DFT results

Compound, Symmetry, Theory, E_form [eV/atom]
SrPtGe2, Cmcm, r2SCAN, -0.8